Simulation summary

| Crystal | Case | Method | Remark | Result |
|---|---|---|---|---|
| Ne–Ge pair (neutral atoms, isolated) | lowest electronic state found, head-on collision, by centre-of-mass energy | scalar-relativistic CCSD(T) | not checked against measurements | closest-approach distance at 1 eV 1.938 Å; closest-approach distance at 3 eV 1.639 Å; closest-approach distance at 10 eV 1.340 Å; closest-approach distance at 30 eV 1.100 Å; closest-approach distance at 100 eV 0.863 Å; closest-approach distance at 1000 eV 0.4296 Å |
| Te–Pb pair (neutral atoms, isolated) | lowest electronic state found, head-on collision, by centre-of-mass energy | scalar-relativistic r²SCAN | not checked against measurements; lacks spin-orbit coupling, which matters here | closest-approach distance at 1 eV 2.038 Å; closest-approach distance at 3 eV 1.966 Å; closest-approach distance at 10 eV 1.808 Å; closest-approach distance at 30 eV 1.586 Å; closest-approach distance at 100 eV 1.302 Å |
| Al–Sn pair (neutral atoms, isolated) | lowest electronic state found, head-on collision, by centre-of-mass energy | scalar-relativistic LDA | not checked against measurements; the basis may hold a barely bound electron too tightly | closest-approach distance at 3000 eV 0.3618 Å |
| Li–Ni pair (neutral atoms, isolated) | lowest electronic state found, head-on collision, by centre-of-mass energy | scalar-relativistic r²SCAN | not checked against measurements | closest-approach distance at 1000 eV 0.2612 Å; closest-approach distance at 3000 eV 0.1532 Å |
| an isolated pair of neutral V and Tc atoms | lowest electronic state found, head-on collision, by centre-of-mass energy | scalar-relativistic CCSD(T) | not checked against measurements; less sure, as one determinant describes the pair poorly | closest-approach distance at 1 eV 1.469 Å; closest-approach distance at 3 eV 1.427 Å; closest-approach distance at 10 eV 1.332 Å; closest-approach distance at 30 eV 1.191 Å |
| an isolated pair of neutral Ge and W atoms | lowest electronic state found, head-on collision, by centre-of-mass energy | scalar-relativistic LDA | not checked against measurements | closest-approach distance at 300 eV 0.887 Å; closest-approach distance at 1000 eV 0.663 Å; closest-approach distance at 3000 eV 0.4891 Å |
| an isolated pair of neutral Ca and Ta atoms | lowest electronic state found, head-on collision, by centre-of-mass energy | scalar-relativistic Hartree-Fock | not checked against measurements | closest-approach distance at 300 eV 0.846 Å; closest-approach distance at 1000 eV 0.609 Å; closest-approach distance at 3000 eV 0.4333 Å |
| an isolated pair of neutral Mg and Cd atoms | lowest electronic state found, head-on collision, by centre-of-mass energy | scalar-relativistic Hartree-Fock | not checked against measurements | closest-approach distance at 1000 eV 0.518 Å; closest-approach distance at 3000 eV 0.3473 Å |
| an isolated pair of neutral Cu and In atoms | lowest electronic state found, head-on collision, by centre-of-mass energy | scalar-relativistic LDA | not checked against measurements | closest-approach distance at 1000 eV 0.620 Å; closest-approach distance at 3000 eV 0.4488 Å |
| Li–Rh pair (neutral atoms, isolated) | lowest electronic state found, head-on collision, by centre-of-mass energy | scalar-relativistic ωB97M-V | not checked against measurements | closest-approach distance at 1 eV 1.522 Å; closest-approach distance at 3 eV 1.353 Å; closest-approach distance at 10 eV 1.137 Å; closest-approach distance at 30 eV 0.931 Å; closest-approach distance at 100 eV 0.697 Å; closest-approach distance at 300 eV 0.4973 Å |
| Sc–Hf pair (neutral atoms, isolated) | lowest electronic state found, head-on collision, by centre-of-mass energy | scalar-relativistic r²SCAN | not checked against measurements | closest-approach distance at 300 eV 0.835 Å; closest-approach distance at 1000 eV 0.610 Å; closest-approach distance at 3000 eV 0.436 Å |
| Ar–Nb pair (neutral atoms, isolated) | lowest electronic state found, head-on collision, by centre-of-mass energy | scalar-relativistic Hartree-Fock | not checked against measurements | closest-approach distance at 1 eV 2.340 Å; closest-approach distance at 3 eV 2.042 Å; closest-approach distance at 10 eV 1.719 Å; closest-approach distance at 30 eV 1.408 Å; closest-approach distance at 100 eV 1.073 Å; closest-approach distance at 300 eV 0.812 Å |
| an isolated pair of neutral Zr and Tl atoms | lowest electronic state found, head-on collision, by centre-of-mass energy | scalar-relativistic r²SCAN | not checked against measurements | closest-approach distance at 300 eV 0.984 Å; closest-approach distance at 1000 eV 0.736 Å; closest-approach distance at 3000 eV 0.535 Å |
| an isolated pair of neutral Li and Fe atoms | lowest electronic state found, head-on collision, by centre-of-mass energy | scalar-relativistic ωB97M-V | not checked against measurements | closest-approach distance at 1 eV 1.588 Å; closest-approach distance at 3 eV 1.363 Å; closest-approach distance at 10 eV 1.074 Å; closest-approach distance at 30 eV 0.841 Å; closest-approach distance at 100 eV 0.610 Å; closest-approach distance at 300 eV 0.4165 Å |
| an isolated pair of neutral I and Hf atoms | lowest electronic state found, head-on collision, by centre-of-mass energy | scalar-relativistic PBE0 | not checked against measurements | closest-approach distance at 300 eV 0.998 Å; closest-approach distance at 1000 eV 0.743 Å; closest-approach distance at 3000 eV 0.548 Å |
| F–Ne pair (neutral atoms, isolated) | lowest electronic state found, head-on collision, by centre-of-mass energy | scalar-relativistic r²SCAN | not checked against measurements | closest-approach distance at 1000 eV 0.2946 Å; closest-approach distance at 3000 eV 0.166 Å |
| F–Ga pair (neutral atoms, isolated) | lowest electronic state found, head-on collision, by centre-of-mass energy | scalar-relativistic ωB97M-V | not checked against measurements | closest-approach distance at 1 eV 1.297 Å; closest-approach distance at 3 eV 1.259 Å; closest-approach distance at 10 eV 1.166 Å; closest-approach distance at 30 eV 1.026 Å; closest-approach distance at 100 eV 0.822 Å; closest-approach distance at 300 eV 0.604 Å |
| Nb–Sn pair (neutral atoms, isolated) | lowest electronic state found, head-on collision, by centre-of-mass energy | scalar-relativistic ωB97M-V | not checked against measurements | closest-approach distance at 1 eV 2.069 Å; closest-approach distance at 3 eV 1.958 Å; closest-approach distance at 10 eV 1.758 Å; closest-approach distance at 30 eV 1.508 Å; closest-approach distance at 100 eV 1.211 Å; closest-approach distance at 300 eV 0.944 Å |
| Cu–Se pair (neutral atoms, isolated) | lowest electronic state found, head-on collision, by centre-of-mass energy | scalar-relativistic ωB97M-V | not checked against measurements | closest-approach distance at 1000 eV 0.575 Å; closest-approach distance at 3000 eV 0.400 Å |
| Tc–Pt pair (neutral atoms, isolated) | lowest electronic state found, head-on collision, by centre-of-mass energy | scalar-relativistic Hartree-Fock | not checked against measurements | closest-approach distance at 300 eV 0.963 Å; closest-approach distance at 1000 eV 0.732 Å; closest-approach distance at 3000 eV 0.536 Å |
| isolated Nb⁰–Nb⁰ atom pair | lowest electronic state found, head-on collision, by centre-of-mass energy | scalar-relativistic PBE0 | not checked against measurements | closest-approach distance at 1000 eV 0.661 Å; closest-approach distance at 3000 eV 0.4703 Å |
| an isolated pair of neutral Cd and Hf atoms | lowest electronic state found, head-on collision, by centre-of-mass energy | scalar-relativistic Hartree-Fock | not checked against measurements; lacks spin-orbit coupling, which matters here | closest-approach distance at 1 eV 2.640 Å; closest-approach distance at 3 eV 2.247 Å; closest-approach distance at 10 eV 1.858 Å; closest-approach distance at 30 eV 1.532 Å; closest-approach distance at 100 eV 1.218 Å |
| an isolated pair of neutral Hf and Os atoms | lowest electronic state found, head-on collision, by centre-of-mass energy | scalar-relativistic ωB97M-V | not checked against measurements; lacks spin-orbit coupling, which matters here | closest-approach distance at 1 eV 1.714 Å; closest-approach distance at 3 eV 1.666 Å; closest-approach distance at 10 eV 1.557 Å; closest-approach distance at 30 eV 1.401 Å; closest-approach distance at 100 eV 1.186 Å |
| V–Hg pair (neutral atoms, isolated) | lowest electronic state found, head-on collision, by centre-of-mass energy | scalar-relativistic CCSD(T) | not checked against measurements | closest-approach distance at 1 eV 2.293 Å; closest-approach distance at 3 eV 2.032 Å; closest-approach distance at 10 eV 1.722 Å; closest-approach distance at 30 eV 1.434 Å; closest-approach distance at 100 eV 1.127 Å |
| an isolated pair of neutral Mn and Rh atoms | lowest electronic state found, head-on collision, by centre-of-mass energy | scalar-relativistic r²SCAN | not checked against measurements | closest-approach distance at 1 eV 1.663 Å; closest-approach distance at 3 eV 1.584 Å; closest-approach distance at 10 eV 1.432 Å; closest-approach distance at 30 eV 1.239 Å; closest-approach distance at 100 eV 1.012 Å; closest-approach distance at 300 eV 0.802 Å |
| Br–Ir pair (neutral atoms, isolated) | lowest electronic state found, head-on collision, by centre-of-mass energy | scalar-relativistic LDA | not checked against measurements; lacks spin-orbit coupling, which matters here | closest-approach distance at 1 eV 1.730 Å; closest-approach distance at 3 eV 1.679 Å; closest-approach distance at 10 eV 1.560 Å; closest-approach distance at 30 eV 1.388 Å; closest-approach distance at 100 eV 1.154 Å |
| Pd–Ir pair (neutral atoms, isolated) | lowest electronic state found, head-on collision, by centre-of-mass energy | scalar-relativistic ωB97M-V | not checked against measurements | closest-approach distance at 300 eV 0.966 Å; closest-approach distance at 1000 eV 0.736 Å; closest-approach distance at 3000 eV 0.542 Å |
| S–Ge pair (neutral atoms, isolated) | lowest electronic state found, head-on collision, by centre-of-mass energy | scalar-relativistic ωB97M-V | not checked against measurements | closest-approach distance at 1000 eV 0.502 Å; closest-approach distance at 3000 eV 0.3318 Å |
| As–Tc pair (neutral atoms, isolated) | lowest electronic state found, head-on collision, by centre-of-mass energy | scalar-relativistic Hartree-Fock | not checked against measurements | closest-approach distance at 1 eV 2.083 Å; closest-approach distance at 3 eV 1.908 Å; closest-approach distance at 10 eV 1.654 Å; closest-approach distance at 30 eV 1.403 Å; closest-approach distance at 100 eV 1.122 Å; closest-approach distance at 300 eV 0.866 Å |
| Be–Re pair (neutral atoms, isolated) | lowest electronic state found, head-on collision, by centre-of-mass energy | scalar-relativistic r²SCAN | not checked against measurements; lacks spin-orbit coupling, which matters here | closest-approach distance at 1 eV 1.613 Å; closest-approach distance at 3 eV 1.489 Å; closest-approach distance at 10 eV 1.272 Å; closest-approach distance at 30 eV 1.040 Å; closest-approach distance at 100 eV 0.791 Å |
| B–Br pair (neutral atoms, isolated) | lowest electronic state found, head-on collision, by centre-of-mass energy | scalar-relativistic CCSD(T) | not checked against measurements | closest-approach distance at 1000 eV 0.359 Å; closest-approach distance at 3000 eV 0.2143 Å |
| Na–Ir pair (neutral atoms, isolated) | lowest electronic state found, head-on collision, by centre-of-mass energy | scalar-relativistic PBE0 | not checked against measurements; lacks spin-orbit coupling, which matters here | closest-approach distance at 1 eV 1.884 Å; closest-approach distance at 3 eV 1.745 Å; closest-approach distance at 10 eV 1.500 Å; closest-approach distance at 30 eV 1.250 Å; closest-approach distance at 100 eV 0.993 Å |